DFT results

Compound, Space group, System, Method, Remark, Result
pristine tungsten (110) substrate, -, "surface W atom (bonded to 10 W, and to F of the adsorbate; 0.1 Å above the adsorbate-free surface's top heavy atom; one of 5 alike) beside reacted ClF3 (split into Cl (on W) and 3 × F (on W)), θ = 0.88 nm⁻²", r2SCAN on r2SCAN+rVV10 geometries, other products may be lower, Bader effective charge of tungsten in the ground state 0.26 e; Bader charge of W with the core hole (hole charge included) -0.29 e; spread of the W 4f7/2 initial-state shifts across like atoms (highest minus lowest) 0.23 eV
2H-tungsten(IV) selenide, "P6₃/mmc, no. 194", "V_W–V_W center, 2H polytype, at the measured lattice, charge 0, atom: W with 6 Se at 2.47 to 2.55 Å, 3.2 Å from the defect", DFT-r2SCAN, -, ground-state partial charge on tungsten from Bader analysis 1.15 e; change in W Bader charge relative to the perfect crystal 0.07 e
Mo2N, I41/amd, "W migration by the vacancy mechanism, on Mo's site, paired with a vacancy of Mo", DFT-r2SCAN, -, Bader charge on W at the saddle point 0.89 e; transition-state tungsten magnetic moment 0.0 μ_B; transition-state relaxation volume 1.7 Å^3; d_min(W-N) at the TS 2.09 Å; d_min(W-Mo) at the TS 2.65 Å
amorphous NbN with one added W atom, -, "inserted into the largest voids, then relaxed, average over sites", DFT-r2SCAN, a learned potential made the glass, "net atomic charge of W at its resting site from Bader analysis 1.07 e; VB(W), relaxed site 13.9 Å^3; atomic magnetic moment of W at a local energy minimum 0.0 μ_B; equilibrium distance between W and the closest atom 2.05 Å"
cubic Nb (columbium), "Im3̄m, no. 229", "W substituting for Nb at the (112) coherent twin boundary, laterally displaced from the ideal structure", DFT-r2SCAN, -, "Q_Bader(W), site nearest the fault plane -1.00 e; nearest-neighbor distance of W on the site nearest the fault plane 2.79 Å; net atomic charge of W from Bader analysis, far from the fault -1.02 e; W nearest-neighbour distance far from the fault plane 2.819 Å; relaxation volume Ω_rel in the bulk-like region distant from the fault -2.6 Å^3"
cubic TaC (tantalum(IV) carbide), "Fm3̄m, no. 225", "vacancy-mediated W diffusion, substitutional on the Ta site, paired with V_Ta", DFT-r2SCAN, -, Bader charge on W at the saddle point 1.50 e; transition-state tungsten magnetic moment 0.0 μ_B; transition-state relaxation volume 4.8 Å^3; d_min(W-C) at the TS 2.08 Å; d_min(W-Ta) at the TS 2.66 Å
"metal-insulator-metal stack (amorphous HfO₂, W(110) electrodes, O excess of 6.2 atoms/nm²)", -, W atom (bonded to 3 O at 2.09 to 2.23 Å and 4 W at 2.74 to 3.27 Å; in the electrode's outer plane) in a stack, DFT-r2SCAN, "one small model of the interface; the stack has a lower, rebuilt form", Bader atomic charge QB(W) in the electronic ground state 0.74 e
cubic RuAl (ruthenium monoaluminide), "Pm3̄m, no. 221", W_Ru at the unstable stacking fault (USF) of the [001](110) slip system, DFT-r2SCAN, this method probably overstates the magnetism, "Q_Bader(W), site nearest the fault plane -0.72 e; nearest-neighbor distance of W on the site nearest the fault plane 2.495 Å; net atomic charge of W from Bader analysis, far from the fault -0.24 e; W nearest-neighbour distance far from the fault plane 2.598 Å"